Computed values

Within r2SCAN, Fe3RhPt6 in P21/m is found to have an atomic volume of 14.4 A^3/atom.
RaGa2SiS6 in P1 was studied in r2SCAN, where its atomic volume equals 23.8 A^3/atom.